| crystal | symmetry | theory | result |
|---|---|---|---|
| Ca6HfO8 | Fm-3m | Boltzmann equation in r²SCAN | r2SCAN BTE coherent share of κ_lat at room temperature 4.75 %; highest-to-lowest directional ratio of lattice thermal conductivity κl at room temperature obtained by solving the BTE with r2SCAN force constants 1.00; minimum over directions of the lattice thermal conductivity κl at room temperature from r2SCAN Boltzmann transport 7.53 W m⁻¹ K⁻¹; mean relative phonon linewidth at room temperature (BTE, r2SCAN) 1.77 %; directionally averaged lattice contribution to the thermal conductivity at room temperature (DFT, r2SCAN) 7.53 W m⁻¹ K⁻¹ |
| Al4C2SeS | I-4 | Boltzmann equation in r²SCAN | r2SCAN BTE coherent share of κ_lat at room temperature 0.29 %; highest-to-lowest directional ratio of lattice thermal conductivity κl at room temperature obtained by solving the BTE with r2SCAN force constants 1.07; minimum over directions of the lattice thermal conductivity κl at room temperature from r2SCAN Boltzmann transport 32.61 W m⁻¹ K⁻¹; mean relative phonon linewidth at room temperature (BTE, r2SCAN) 0.35 %; directionally averaged lattice contribution to the thermal conductivity at room temperature (DFT, r2SCAN) 33.4 W m⁻¹ K⁻¹ |
| AlInCu2S4 | I-4 | Boltzmann equation in r²SCAN | r2SCAN BTE coherent share of κ_lat at room temperature 2.05 %; highest-to-lowest directional ratio of lattice thermal conductivity κl at room temperature obtained by solving the BTE with r2SCAN force constants 1.10; lowest directional κL at room temperature (r2SCAN) 5.88 W m⁻¹ K⁻¹; mean relative phonon linewidth at room temperature (BTE, r2SCAN) 3.58 %; directionally averaged lattice thermal conductivity κL at room temperature from the r2SCAN phonon BTE 6.29 W m⁻¹ K⁻¹ |
| InS (indium(II) sulfide) | P63/mmc | Boltzmann equation in r²SCAN+rVV10 | r2SCAN BTE coherent share of κ_lat at room temperature 0.36 %; lattice thermal conductivity anisotropy κ_max/κ_min at room temperature (dispersion-corrected r2SCAN) 6.9; minimum over directions of the lattice thermal conductivity κl at room temperature from r2SCAN Boltzmann transport 2.08 W m⁻¹ K⁻¹; mean fractional phonon linewidth ⟨Γ/ω⟩ at room temperature from vdW-corrected r²SCAN 0.7 %; directionally averaged lattice thermal conductivity κL at room temperature from the r2SCAN phonon BTE 10.22 W m⁻¹ K⁻¹ |